Crystal	Case	Theory	Remark	Quadrupole interaction constant C_Q of the ⁷¹Ga nucleus [MHz]
non-crystalline InGaZnO₄	Ga atom (bonded to 4 O; to 6 O without the defect; 2.35 Å from the defect) at an O vacancy holding one H (charge +1; as H on metal; the missing O was bonded to 3 In and 1 Ga; nearest metals In at 1.9 Å, In at 2.1 Å, Ga at 2.4 Å, In at 2.4 Å and Ga at 3.3 Å)	HSE06 on r2SCAN geometries	such values missed their lab check; a learned potential made the glass; includes a lasting rearrangement of the glass	-16.7